Calculated properties

PBEsol gives Al2PdFe2B2 (space group Cmmm, no. 65) a mean atomic volume of 10 A^3/atom.
r²SCAN predicts that C substituting for N in HfZrN2 (space group P-6m2) (25% C) has a N(E) within ~0.4 eV of EF of 0.244 states/eV per atom.
PBEsol gives Zn2ZrSc (space group Fm-3m, no. 225) (remark: without LO-TO splitting) a highest optical phonon frequency at Γ of 233 cm⁻¹.
r²SCAN gives an Ag atom occupying a Pd lattice site (AgPd) in B2 CuPd (1 in 16) a N(E) within ~0.4 eV of EF of 0.706 states/eV per atom.
PBEsol predicts that AlZn2AgSc4 (space group R-3m, no. 166) has a c33 of 178.9 GPa, a c44 of 38.51 GPa, a Poisson's ratio (Voigt–Reuss–Hill average) of 0.284, a vL (polycrystal) of 5.340 km s⁻¹, a transverse acoustic velocity vT in polycrystalline form of 2.932 km s⁻¹ and a θD from the mean sound velocity of 367.3 K.
SevenNet-l3i5 (machine-learned potential) predicts that the (110) surface of Mn2CoSn (space group F-43m) (6.3 Å film) has a surface energy of 1.0 J/m^2.
HSE03 predicts that Mo2TiWTe8 (space group P1, no. 1) has a N(E) within ~0.4 eV of EF of 0.369 states/eV per atom.
PET-MAD-S 1.6 (machine-learned potential) gives a neutral Se monovacancy (VSe) (site 3 of 8) in Sn3Ta2S2Se8 (space group P3m1, no. 156) (45-atom cell, from the pure elements) (remark: doubtful: it includes the strain energy of another functional's geometry) an energy of formation of 2.4 eV.
SevenNet-0 (machine-learned potential) predicts that AlCa2Sr (space group P4/mmm, no. 123) (remark: without LO-TO splitting) has a highest optical phonon frequency at Γ of 182 cm⁻¹.
r²SCAN predicts that Cr3N (space group P6322, no. 182) has a N(E) within ~0.2 eV of EF of 0.891 states/eV per atom.
r2SCAN+D3(BJ)-ATM predicts that the Ga2Ru(001) surface (space group Fddd, no. 70) (13.0 Å film) has a surface energy of 2.0 J/m^2.
PBEsol predicts that CdZnMg2S4 (space group Cm, no. 8) has a formation enthalpy of -1.1 eV per atom.
r²SCAN gives a neutral Y-on-Mg antisite defect (YMg) (site 2 of 2) in TiYMg6 (space group P4/mmm, no. 123) (32-atom cell, from the pure elements) an energy of formation of 0.3 eV.
r2SCAN+D3(BJ) predicts that Hf3Se2 (space group I4/mmm, no. 139) has a mean atomic volume of 21 A^3/atom.
PBEsol gives the ZnTi2N(001) surface (space group Cmcm, no. 63) (8.3 Å film) an electron work function of 3.9 eV.
PBEsol+D3(BJ) gives a Cd atom occupying a Mg lattice site (CdMg) (site 1 of 4) in SnIn2Mg9 (space group P4/mmm, no. 123) (1 in 36) (remark: doubtful: it includes the strain energy of another functional's geometry) a substitutional energy of 0.2 eV.